## Rb3In2CrO6 (R-3m)
r²SCAN results
ΔH_f: -1.80 eV per atom

## TlSr3Fe2O8 (Pmm2)
r²SCAN results
volume: 13.0 Å³ per atom

## CsRbAl2Ti2O8 (P-4), temperature: 1200
PET-MAD, by classical dynamics at 300 K results
linear thermal expansion coefficient at 300 K from molecular dynamics with a universal interatomic potential: 5.8 ppm/°C

## LiVO3 (R3c)
r²SCAN results
bulk modulus: 107 GPa

## K2Fe4O7 (P-31m)
r²SCAN results
density ρ: 4.32 g/cc
energy relative to competing phases: 0 meV atom⁻¹
cohesive energy per atom: 4.85 eV per atom

## CrF3·H2O (Cmcm)
PBE results
volume: 11.2 Å³ per atom

## KLi2TaO4 (Ama2)
DD-r2SCANH with spin-orbit coupling results
difference between the lowest direct and fundamental band gaps (E_dir − E_g) in DD-r2SCANH: 0.11 eV

## Cr2VWO8 (C2/m)
r2SCAN+U results
ΔH_f: -2.34 eV per atom